r2SCAN+rVV10 gives ordered Mg0.5Cd0.5Te0.25Se0.75 in C2, #5 an electron occupation of the 4d subshell per cadmium atom of 10, a band center ε_4d − E_VBM of occupied Cd states of -7.68 eV, an electron occupation of the 5s subshell per tellurium atom of 1.9, a band center ε_5s − E_VBM of occupied Te states of -10.13 eV, an electron occupation of the 5p subshell per tellurium atom of 5.2 and a band center ε_5p − E_VBM of occupied Te states of -1.31 eV.
r2SCAN+U+rVV10 predicts that Ag2CuBr6 in P21/c, #14 has an E_form of -0.34 eV/atom.
r2SCAN+rVV10 shifted to the HSE06 gap predicts that GaTe in C2/m, #12 has a theoretical energy difference ΔE (absorption onset minus band gap) of 0.89 eV, a threshold energy for direct absorption of 10 per micrometer of 2.49 eV, an α_dir(589 nm) of 4.2 per μm and an ideal solar conversion efficiency of a 0.5 micron thick PV cell without phonon-assisted absorption of 6.5 %.
r2SCAN predicts that BaCo2Si2 in I4/mmm has an unscreened Drude ħω_p of 3.01 eV, a smallest eigenvalue of the unscreened plasma frequency tensor of 2.68 eV, an energy of the lowest plasmon mode of 12.81 eV, a solar absorptance αs (opaque) of 51 %, a visible light transmittance of a 10 nm film of 41 % and a hyperbolic bandwidth of 0.00 eV.
r2SCAN+rVV10 predicts that Y7RuBr12 in R-3 has a site-resolved magnetic moment (Ru) of -0.10 μ_B.
r2SCAN gives 3R-AgRhO2 a B0 of 164 GPa.
r2SCAN shifted to the HSE06 gap predicts that Ra2SrNpO6 in P21/c, #14 has an index of refraction for b-polarized light (589 nm) of 1.97, a refractive index at 589 nm nearly normal to the ab plane of 1.97 and a n(589 nm) at 7° from the a axis of 1.98.
r2SCAN+rVV10 predicts that Na2Pb2US6 in C2/m has an elastic stiffness constant C11 of 75.2 GPa, an elastic stiffness constant C12 of 35.7 GPa, an elastic stiffness constant C13 of 15.4 GPa, an elastic stiffness constant C22 of 81.8 GPa, an elastic stiffness constant C23 of 19.3 GPa and an elastic stiffness constant C33 of 35.3 GPa.
r2SCAN predicts that Hf2RuSi2 in C2/m, #12 has an absorptive part ε2 of the interband dielectric function averaged from 800 to 2500 nm of 32.
r2SCAN+rVV10 predicts that Mg2In3Bi2 in C2/m, #12 has a plasma energy of 4.80 eV, a square root of the mean-square Fermi velocity of 8.22 ×10⁵ m/s, an electrical resistivity times electron MFP of 19.1 ×10⁻¹⁶ Ω m², a plasma frequency along the direction where it is lowest of 4.08 eV, a largest principal plasma frequency of 5.16 eV and a ρλ along the most favorable axis of 16.5 ×10⁻¹⁶ Ω m².
r2SCAN gives Gd2Sc2Ge2O in I4/mmm, #139 a ρλ product along the least favorable axis of 52.6 ×10⁻¹⁶ Ω m² and a spin polarisation of the current of 49 %.
r2SCAN gives ScHfZn4 in F-43m a L* of 82, a CIELAB red-green coordinate a* of -1, a CIE 1976 b* coordinate of 17 and a CIELAB chroma C* of 17.